formula & case & method & remark & adsorption energy for molecular (undissociated) adsorption, negative if favourable [eV] \\
\hline
TiN(111) ending in a complete oxygen layer at the would-be nitrogen sites, with every third O atom bonded to H & (1,3-cyclohexadiene)(p-cymene)ruthenium adsorbed, 0.93 nm² supercell & rev-vdW-DF2//r2SCAN+rVV10 & not checked against measurements; crowded by its periodic images & -1.18 \\
clean (0001) surface of ruthenium & RuO4 adsorbed on a full inhibitor layer of diethyl sulfide (bound by Et2S → C2H5S* + C2H5*; 2.5 per nm²), less one molecule per cell,, 1.57 nm² supercell & rev-vdW-DF2//r2SCAN+rVV10 & not checked against measurements; a structure isn't fully relaxed & -4.07 \\
clean (111) surface of copper & bis(diethylamino)silane adsorbed on a full inhibitor layer of butanethiol (bound by BuSH → C4H9S* + ½ H2; 6.1 per nm²), less one molecule per cell,, 1.48 nm² supercell & optB88-vdW//r2SCAN+rVV10 & not checked against measurements & -0.95 \\
amorphous HfO$_{2}$ surface with 6.7 F atoms per nm² & bis(ethylcyclopentadienyl)ruthenium adsorbed on a full inhibitor layer of aniline (bound by aniline → aniline*; 3.3 per nm²), 1.19 nm² supercell & optB88-vdW//r2SCAN+rVV10 & not checked against measurements; one patch of a glass that a learned potential made; the slab has a lower form & -1.08 \\
clean (110) surface of tungsten & (cyclopentadienyl)tris(dimethylamido)hafnium adsorbed on a full inhibitor layer of (dimethylamino)dimethyl(octyl)silane (bound by SiMe2(nOct)(NMe2) → SiC11H26N* + CH3*; 1.3 per nm²), 1.48 nm² supercell & optB88-vdW//r2SCAN+rVV10 & not checked against measurements & -1.21 \\
amorphous SiO2 with 4.1 OH per nm² & bis(ethylcyclopentadienyl)ruthenium adsorbed on a full inhibitor layer of octylphosphonic acid (bound by OctPO3H2 + OH* → PC8H18O3* + H2O; 4.1 per nm²), less one molecule per cell,, 1.45 nm² cell & ωB97M-V//r2SCAN+rVV10 & not checked against measurements; one patch of a glass that a learned potential made; the reference layer relaxed to a lower form; the slab has a lower form & -0.87 \\
a-Si$_{3}$N$_{4}$ with an areal density of 4.3 per nm² for NH$_{2}$ and 4.3 per nm² for NH & MoO2Cl2 adsorbed on a full inhibitor layer of octylphosphonic acid (bound by OctPO3H2 + NH2* → PC8H18O3* + NH3; 4.3 per nm²), less one molecule per cell,, 1.16 nm² supercell & HSE06-D3(BJ)//r2SCAN+rVV10 & not checked against measurements; one patch of a glass that a learned potential made; the reference layer relaxed to a lower form; the slab has a lower form & -0.61 \\